formula & space group & case & theory & remark & result & measured \\
\hline
As4O3Rh4S & Cm, no. 8 & - & PBEsol & - & shear sound speed (polycrystalline) 2.911 km/s; elastic-constant Debye temperature T_D 399.8 K & - \\
Cs2NbO6Ta & R3m, no. 160 & - & PBEsol & - & D_calc 7.261 g cm⁻³; average nearest-neighbour interatomic distance 2.084 Å; unit-cell edge length a 5.893 Å; lattice parameter c 14.50 Å; average distance from the Cs site to its 12 nearest neighbors 2.954 Å & - \\
MgNOSc & P4/mmm, no. 123 & at 2.5 GPa & r2SCAN & - & theoretical electronic band gap 1.26 eV & - \\
AsAu2PSe8 & C2, no. 5 & - & DD-r²SCANH & - & theoretical smallest direct gap 1.346 eV & - \\
CuS2SeSn & C2/m, no. 12 & on the lattice of PdSnSeS2 & LDA & - & density of electronic states g(E) within roughly 0.2 eV on either side of the Fermi level 0.436 states/eV per atom & - \\
F2La3LuN2Se2 & Cm, no. 8 & - & r2SCAN & - & D_calc 6.356 g cm⁻³; average nearest-neighbour interatomic distance 2.475 Å; unit-cell edge length a 13.73 Å; unit-cell edge length b 3.978 Å; lattice parameter c 9.839 Å; ∠(a, c) of the conventional cell 127.5 ° & - \\
PdNi2Al & P4/mmm & - & PBEsol+DMFT & - & highest long-lived on-site d-electron moment in the paramagnetic (PM) phase 0.230 μB; instantaneous d-shell moment (maximum over sites) 1.009 μB; quasiparticle mass enhancement 1.856 & - \\
AlAu2MgZn & P3m1, no. 156 & - & SevenNet-0 (machine-learned potential) & - & G_H 12.48 GPa; VRH-averaged elastic modulus E 35.69 GPa; single-crystal elastic constant C11 108.2 GPa; single-crystal elastic constant C12 68.21 GPa; single-crystal elastic constant C13 68.62 GPa; single-crystal elastic constant C33 136.9 GPa & - \\
B1 zirconium nitride & - & -1.6% biaxial strain in the (110) plane & r2SCAN & - & resistivity ρ at 300 K 13.4 μΩ-cm & unstrained ZrN (fcc, Fm-3m): resistivity 21 μΩ cm \\
GeMgSe3 & R-3, no. 148 & - & HISS & - & theoretical smallest direct gap 1.134 eV & - \\
BaIr & R-3m, no. 166 & - & PBEsol & doubtful & DOS spin polarization near E_F 3.75 % & - \\
CsF6KTi & P312, no. 149 & - & r²SCAN+D3(BJ) & - & minimum optical phonon frequency ω_min at the Γ point (imaginary modes negative) -37.89 1/cm; ε_∞ (isotropic average) 1.978; polarization-averaged long-wavelength refractive index 1.406; extraordinary minus ordinary refractive index -0.020 & - \\
GeIn2N4Zn & I-4, no. 82 & - & TASK & - & theoretical smallest direct gap 1.233 eV & - \\
Al2BInN3P & Amm2, no. 38 & - & PBEsol & - & V/N 12.2 Å³ per atom & - \\
Cl6GaIn2Na & R-3, no. 148 & - & PBEsol & - & hole effective mass m_h* harmonically averaged over directions 0.995 m0; G_H 5.98 GPa; VRH-averaged elastic modulus E 16.28 GPa; ν (Hill average) 0.361; longitudinal wave velocity of the polycrystalline aggregate 2.802 km/s & - \\
CaLiP & P-6m2, no. 187 & on the lattice of LiSrP & PBEsol & - & theoretical smallest direct gap 1.185 eV & - \\